| crystal | system | method | remark | shortest lattice parameter of the pseudocubic cell [Å] | length of the middle pseudocubic axis [Å] | longest pseudocubic lattice parameter [Å] |
|---|---|---|---|---|---|---|
| O-deficient t-HfO2 (P42/nmc) with 4.69% of O sites vacant and uncompensated | Hf32O61 cell at its equilibrium lattice parameters | DFT-PBEsol | not checked against measurements | 5.036 | 5.037 | 5.156 |
| antipolar orthorhombic (Pbca) ZrO2 doped with 12.5 cat.% Er, charge-compensated by oxygen vacancies on 3.12% of the O sites | fully relaxed, single Zr28Er4O62 SQS | DFT (LDA) | not checked against measurements | 5.044 | 5.080 | 5.202 |
| tetragonal (P42/nmc) phase of ZrO2 doped with Lu on 18.8% of cation sites, with 4.69% of the O sites vacant for charge compensation | fully relaxed, single Zr26Lu6O61 SQS | r2SCAN+rVV10 | not checked against measurements; nearer to cubic than to tetragonal | 5.112 | 5.133 | 5.135 |
| W-doped m-Hf0.5Zr0.5O2 (space group P21/c), 12.5% W and 6.25% charge-compensating vacancies on the cation sites | fully relaxed, single Zr14Hf12W4O64 SQS | DFT (r2SCAN) | not checked against measurements | 5.125 | 5.167 | 5.333 |
| antipolar orthorhombic (Pbca) ZrO2 doped with 12.5 cat.% Al, charge-compensated by oxygen vacancies on 3.12% of the O sites | fully relaxed, single Zr28Al4O62 SQS | DFT (LDA) | not checked against measurements | 4.970 | 5.012 | 5.128 |
| antipolar orthorhombic (Pbca) ZrO2 doped with 3.12 cat.% Ca, charge-compensated by oxygen vacancies on 1.56% of the O sites | epitaxially strained to the (111) plane of the polar phase at +2% biaxial strain, in its own lowest-energy orientation, single Zr31CaO63 SQS | DFT (r2SCAN) | not checked against measurements | 5.109 | 5.153 | 5.326 |
| antipolar orthorhombic (Pbca) ZrO2 doped with 6.25 cat.% Y, charge-compensated by oxygen vacancies on 1.56% of the O sites | epitaxially strained to the (111) plane of the polar phase at -1% biaxial strain, in its own lowest-energy orientation, single Zr30Y2O63 SQS | DFT-PBEsol | not checked against measurements | 5.024 | 5.085 | 5.238 |
| polar orthorhombic HfO2 (space group 29) with cation-site Sr at 3.12% and compensating O vacancies on 1.56% of the O sublattice | epitaxially strained to the (111) plane of the polar phase at +3% biaxial strain, in its own lowest-energy orientation, single Hf31SrO63 SQS | DFT (LDA) | not checked against measurements | 5.047 | 5.068 | 5.253 |
| P21/c-phase ZrO2 with 12.5% Ge on cation sites, the dopants filling adjacent cation planes in turn, with the plane normal along the polar phase's b axis | Zr28Ge4O64 cell at its equilibrium lattice parameters | r2SCAN+rVV10 | not checked against measurements; the monoclinic phase is strongly distorted | 5.086 | 5.116 | 5.361 |
| tetragonal (P42/nmc) ZrO2 with La on 6.25% of the cation sites and compensating vacancies on 1.56% of the O sites | clamped to the polar phase's (001) plane at -1% biaxial strain, in its own lowest orientation, one quasi-random Zr30La2O63 cell | DFT-PBEsol | not checked against measurements | 5.025 | 5.126 | 5.231 |
| tetragonal (P42/nmc) Hf0.25Zr0.75O2 with uncompensated vacancies on 3.12% of the O sites | stress-free, one quasi-random Zr24Hf8O62 cell | DFT (r2SCAN) | not checked against measurements | 5.079 | 5.079 | 5.209 |
| non-polar orthorhombic HfO2 (space group Pbcn) doped with 6.25 cat.% Sm and charge-balanced by oxygen vacancies on 1.56% of oxygen sites | fully relaxed, single Hf30Sm2O63 SQS | DFT (r2SCAN) | not checked against measurements | 4.969 | 5.238 | 5.710 |
| tetragonal (P42/nmc) phase of Hf0.5Zr0.5O2 doped with Sc on 12.5% of cation sites, with 3.12% of the O sites vacant for charge compensation | epitaxially strained to the (111) plane of the polar phase at 0% biaxial strain, in its own lowest-energy orientation, single Hf14Zr14Sc4O62 SQS | DFT (LDA) | not checked against measurements | 5.014 | 5.015 | 5.076 |
| antipolar orthorhombic (Pbca) Hf0.5Zr0.5O2 doped with 6.25 cat.% Al, charge-compensated by oxygen vacancies on 1.56% of the O sites | epitaxially strained to the (111) plane of the polar phase at -2% biaxial strain, in its own lowest-energy orientation, single Hf15Zr15Al2O63 SQS | DFT (LDA) | not checked against measurements | 4.911 | 4.977 | 5.131 |
| t-phase HfO2 (space group P42/nmc) with 9.38 cation% Ti | fully relaxed, single Hf29Ti3O64 SQS | DFT (r2SCAN) | not checked against measurements; the tetragonal cell is distorted, and is tetragonal only on average | 5.039 | 5.058 | 5.235 |
| nonpolar orthorhombic Pbcn polymorph of HfO2 at an Sn cation fraction of 37.5% | fully relaxed, single Hf20Sn12O64 SQS | DFT (r2SCAN) | not checked against measurements | 4.863 | 5.216 | 5.731 |
| Si-doped m-HfO2 (P21/c), 6.25 cat% Si | epitaxially strained to the (111) plane of the polar phase at -2% biaxial strain, in its own lowest-energy orientation, single Hf30Si2O64 SQS | DFT (LDA) | not checked against measurements; the monoclinic phase is strongly distorted | 4.949 | 5.082 | 5.289 |
| t-phase HfO2 (space group P42/nmc) with 12.5 cation% Sc and 12.5 cation% Ta | fully relaxed, single Hf24Sc4Ta4O64 SQS | DFT-PBEsol | not checked against measurements; the tetragonal cell is distorted, and is tetragonal only on average | 5.040 | 5.043 | 5.184 |
| O-deficient, Yb-doped monoclinic ZrO2 (P21/c), 6.25% of cation sites holding Yb and 1.56% of O sites empty for charge neutrality | fully relaxed, single Zr30Yb2O63 SQS | DFT (r2SCAN) | not checked against measurements | 5.170 | 5.235 | 5.339 |
| antipolar orthorhombic (Pbca) ZrO2 with Al on 6.25% of the cation sites and compensating vacancies on 1.56% of the O sites | clamped to the polar phase's (111) plane at -2% biaxial strain, in its own lowest orientation, one quasi-random Zr30Al2O63 cell | DFT (r2SCAN) | not checked against measurements | 5.024 | 5.067 | 5.202 |
| m-phase HfO2 (P21/c) containing scandium at 6.25% and tantalum at 6.25% of all cations | fully relaxed, single Hf28Sc2Ta2O64 SQS | DFT-PBEsol | not checked against measurements | 5.086 | 5.164 | 5.261 |
| tetragonal (P42/nmc) HfO2 with La on 6.25% of the cation sites and compensating vacancies on 1.56% of the O sites, with the dopants filling adjacent cation planes in turn, normal to the polar phase's c axis | stress-free, Hf30La2O63 cell | DFT (LDA) | not checked against measurements; the tetragonal cell is distorted, and is tetragonal only on average | 5.052 | 5.063 | 5.101 |
| O-deficient, Ca-doped monoclinic HfO2 (P21/c), 3.12% of cation sites holding Ca and 1.56% of O sites empty for charge neutrality | epitaxially strained to the (111) plane of the polar phase at -1% biaxial strain, in its own lowest-energy orientation, single Hf31CaO63 SQS | DFT (r2SCAN) | not checked against measurements; the monoclinic phase is strongly distorted | 5.053 | 5.164 | 5.387 |
| La,Ta:HfO2, orthorhombic Pbcn, 12.5% La + 12.5% Ta on cation sites | fully relaxed, single Hf24La4Ta4O64 SQS | r2SCAN+rVV10 | not checked against measurements | 5.013 | 5.198 | 5.582 |
| ZrO2 in the polar orthorhombic Pca2_1 phase | film constrained in plane to the (001) net of the polar phase, biaxially strained by -1%, in its own energetically favored orientation | DFT-PBEsol | not checked against measurements | 5.000 | 5.105 | 5.204 |
| Lu,Nb co-doped antipolar orthorhombic Pbca ZrO2 with 12.5% Lu and 12.5% Nb on the cation sites | fully relaxed, single Zr24Lu4Nb4O64 SQS | DFT (r2SCAN) | not checked against measurements | 5.041 | 5.101 | 5.263 |
| tetragonal (P42/nmc) Hf0.5Zr0.5O2 with Mo on 12.5% of the cation sites and compensating vacancies on 6.25% of the cation sites | stress-free, one quasi-random Zr14Hf12Mo4O64 cell | r2SCAN+rVV10 | not checked against measurements; the tetragonal cell is distorted, and is tetragonal only on average | 5.064 | 5.072 | 5.254 |
| O-deficient, Ga-doped monoclinic Hf0.5Zr0.5O2 (P21/c), 12.5% of cation sites holding Ga and 3.12% of O sites empty for charge neutrality | epitaxially strained to the (001) plane of the polar phase at -2% biaxial strain, in its own lowest-energy orientation, single Hf14Zr14Ga4O62 SQS | DFT-PBEsol | not checked against measurements | 4.913 | 5.139 | 5.346 |
| nonpolar orthorhombic Pbcn polymorph of Hf0.5Zr0.5O2 at an Te cation fraction of 3.12% | fully relaxed, single Zr16Hf15TeO64 SQS | DFT-PBEsol | not checked against measurements | 4.955 | 5.208 | 5.700 |
| polar orthorhombic Hf0.5Zr0.5O2 (space group 29) with cation-site La at 6.25% and compensating O vacancies on 1.56% of the O sublattice | epitaxially strained to the (111) plane of the polar phase at -3% biaxial strain, in its own lowest-energy orientation, single Hf15Zr15La2O63 SQS | DFT-PBEsol | not checked against measurements | 5.037 | 5.077 | 5.205 |
| m-phase ZrO2 (P21/c) containing yttrium at 6.25% and niobium at 6.25% of all cations | fully relaxed, single Zr28Y2Nb2O64 SQS | DFT (r2SCAN) | not checked against measurements | 5.158 | 5.230 | 5.337 |
| antipolar orthorhombic (Pbca) ZrO2 with V on 12.5% of the cation sites and compensating vacancies on 3.12% of the cation sites | stress-free, one quasi-random Zr27V4O64 cell | DFT (LDA) | not checked against measurements | 4.929 | 5.010 | 5.168 |